Calculated properties

With HSE03, we obtain for rock-salt AlAs [Fm-3m] a DOS near EF (about ±0.4 eV) of 0.320 states/eV per atom.

With PET-OMat-S (machine-learned potential), we obtain for the Hf-Ir-Ga compound HfIrGa5 [No. 123] a bulk elastic modulus of 114 GPa.

Calculations on the V-Mo-Zn-W compound V6Mo3ZnW2 [No. 71] with r2SCAN yield an average volume per atom of 14.2 A^3/atom.

With PBEsol, we obtain for CaPdAgSi2 (calcium palladium silver silicide) [No. 119] an average volume per atom of 17.7 A^3/atom.

With HSE06, we obtain for MgSc2Pd3 [P4/mmm] (at 5 GPa) (remark: without LO-TO splitting) a highest-frequency Γ mode without LO–TO splitting of 299 cm^-1.

With r²SCAN+SOC, we obtain for Cu2AgB (copper silver boride) [No. 160] (remark: doubtful) a Fermi-surface average of vF of 5.983 10⁵ m/s.

Calculations on CsRbSr2P2 (cesium rubidium strontium phosphide) [No. 99] with PET-MAD-S 1.6 (machine-learned potential) yield an E_form of -0.91 eV per atom.

Calculations on WV3N4 (tungsten vanadium nitride) [No. 156] with PBEsol yield an average volume per atom of 10.7 A^3/atom.

With HSE06, we obtain for trigonal barium silicide a DOS near EF (about ±0.2 eV) of 0.250 states/eV per atom and a Fermi-surface average of vF of 6.819 10⁵ m/s.

With r2SCAN, we obtain for Ba2SrNa [P4mm] a ρ0 × λ (∥ c) of 63.09 10⁻¹⁶ Ω m².

Experiment gives Cd0.75Hg0.25Te (alloy, F-43m) an optical gap of 1.15 eV (film, electrodeposited as x = 0.72, annealed at 300 C with Hg loss, optical absorption). With DD-RSH-CAM, we obtain for HgCd3Te4 (mercury cadmium telluride) [No. 38] a calculated lowest direct bandgap of 1.132 eV.

Calculations on Sn2Ge2STe3 [No. 6] with rVV10 yield a calculated energy band gap of 0.37 eV.